LiAlO₂ (001) (No. 92), 7.8 Å thick / LDA / IP 6.61 eV